Calculated properties

PBEsol on rescaled r²SCAN geometries gives an unsupported Ø 0.47 nm nanowire with [100] axial orientation, made of osmium monosilicide [Pm3̄m] (4 atoms per repeat, as Os2Si2, 300 K, current along the wire) (remark: not checked against measurements; run without spin, though it may be magnetic) a conductance in the ballistic limit of 3.83 G₀, a Sharvin conductance per unit cross section G_Sh/A of 1.72 ×10¹⁵ S/m², a ratio of ballistic conductance per cross-sectional area to that of the bulk of 3.87 and a conductivity relative to bulk at the same constant relaxation time of 1.82.

DFT (r2SCAN) predicts that a free-standing 0.84 nm diameter [0001] nanowire of Ni2Al3 [P-3m1] (20 atoms per repeat, as Al12Ni8, 300 K, current along the wire) (remark: not checked against measurements) has a Sharvin conductance at a Fermi-level offset of -0.2 eV of 5.38 G₀, a Sharvin conductance at a Fermi-level offset of -0.1 eV of 6.10 G₀, a Sharvin conductance at a Fermi-level offset of +0.1 eV of 6.78 G₀ and a Sharvin conductance at a Fermi-level offset of +0.2 eV of 5.58 G₀.

RPBE on rescaled r²SCAN geometries gives an unsupported Ø 0.59 nm nanowire with [100] axial orientation, made of zirconium disilicide [Cmcm] (6 atoms per repeat, as Zr2Si4, 300 K, current along the wire) (remark: not checked against measurements) a Sharvin conductance at a Fermi-level offset of -0.2 eV of 4.89 G₀, a Sharvin conductance at a Fermi-level offset of -0.1 eV of 4.12 G₀, a Sharvin conductance at a Fermi-level offset of +0.1 eV of 2.67 G₀ and a Sharvin conductance at a Fermi-level offset of +0.2 eV of 2.13 G₀.

DFT (r2SCAN) predicts that a free-standing 1.34 nm diameter [0001] nanowire of TaN [P-6m2] (38 atoms per repeat, as Ta19N19, 300 K, current along the wire) (remark: not checked against measurements; a lower magnetic state may have been missed; magnetic here, unlike the bulk, perhaps spuriously) has a Sharvin conductance at a Fermi-level offset of -0.2 eV of 4.80 G₀, a Sharvin conductance at a Fermi-level offset of -0.1 eV of 4.67 G₀, a Sharvin conductance at a Fermi-level offset of +0.1 eV of 5.91 G₀ and a Sharvin conductance at a Fermi-level offset of +0.2 eV of 6.29 G₀.